Computed values

Task: estimate the HSE06 hybrid DFT result for the (100) orthorhombic ZnVO3 surface in Pnma (thickness t = 10.2 Å).
Answer: largest spin moment on one atom 1.020 μB